First-principles data

## Cd2Hg5Te7 (R3m)
PET-OMat-S (machine-learned potential) results
minimum optical phonon frequency ω_min at the Γ point (imaginary modes negative): 14.87 1/cm

## InKCs2BrCl3 (Pm, no. 6)
PET-OMAD-S (machine-learned potential) results
formation energy per atom: -1.64 eV per atom

## MgAg2Cu (I4/mmm), -1.2% biaxial strain in the (110) plane
EAM (force field) results
minimum optical phonon frequency ω_min at the Γ point (imaginary modes negative): 114.2 1/cm

## In2Ba (Imma, no. 74), biaxially strained by -0.75% in the (001) plane
DFT (PBEsol) results
volume per atom: 30.9 Å³ per atom

## ordered Mg0.75Hg0.25O (P4/nmm, no. 129)
hybrid DFT (HSE06) results
formation energy per atom: -1.99 eV per atom

## Hf2VS2Se4 (C2, no. 5)
rVV10 results
calculated energy gap: 0.00 eV

## SnPtY (P63mc, no. 186)
DFT (r2SCAN) results
volume per atom: 22.2 Å³ per atom

## GaZnCa2 (Fm-3m, no. 225), at the lattice parameters of Ca2AuGa
DFT (r2SCAN) results
density of electronic states g(E) within roughly 0.2 eV on either side of the Fermi level: 0.505 states/eV per atom
Fermi velocity averaged over the Fermi surface: 7.246 10⁵ m/s
unscreened plasma energy averaged over polarisation directions: 5.483 eV
orientationally averaged ρλ figure of merit: 13.57 10⁻¹⁶ Ω m²